According to r2SCAN+rVV10, RaSrSi2N4 (space group P21/c, #14) has a density of 5.97 g/cm³, an energy above competing phases of 15 meV/atom and a cohesive energy of 5.44 eV/atom. At the DD-r2SCANH with spin-orbit coupling level, MgHg2CdSe4 (space group I-42m, #121) shows a calculated band gap of 1.21 eV. At the r2SCAN+rVV10 level, PdSnTe3 (space group R-3m, #166) shows a shear modulus of 21 GPa and a Young's modulus of 53 GPa. At the HSE level, AgCuScInO4 (space group P3m1, #156) (ISPIN = 1) shows a volume of 13.8 Å³/atom. According to r²SCAN, a neutral Cu-site vacancy (VCu) in Hf5Ir2Cu3AlSn4 (space group Imm2, #44) has a change of the net moment by a vacancy of 0.00 μB. At the r2SCAN+U level, La3CuO6 (space group P2/m, #10) shows a calculated least direct gap of 1.40 eV. At the r2SCAN+rVV10 level, Er3O3SeCl (space group R-3m, #166) (remark: 4f moments left out) shows a magnetic moment of 0.00 μB/atom. According to GGA-PBEsol, SmOI (space group P4/nmm, #129) has an energy to lift an f electron into the empty bands, in the Hubbard-I limit of 7.1 eV. According to r2SCAN+rVV10, the (012) surface of Tl3AgI4 (space group Pmmn, #59) has a surface energy of 0.28 J/m2. At the r²SCAN level, the (111) surface of TaHg2Ga (space group P4/mmm, #123) shows a surface energy of 0.57 J/m2. At the r²SCAN level, Na2CrGe8Te11 (space group P1, #1) shows a largest atomic moment of 3.19 μB, a magnetisation of 0.04 T, a size of the spin polarisation at Fermi level of 39 % and a lead of parallel spins over the best other order of 18 meV per magnetic atom. According to r²SCAN, MgGa3SnP5 (space group C2221, #20) has a volume of 22.0 Å³/atom.